Simulation summary

## GaSb, gallium-site tantalum (Ta_Ga)
DD-RSH-CAM results
nearest-neighbor Ta-Sb distance (charge state 0): 2.70 Å
magnitude of the Ta displacement from its lattice site for defect charge 0: 0.08 Å
nearest-neighbor Ta-Ga distance (charge state -4): 2.61 Å
magnitude of the Ta displacement from its lattice site for defect charge -4: 1.10 Å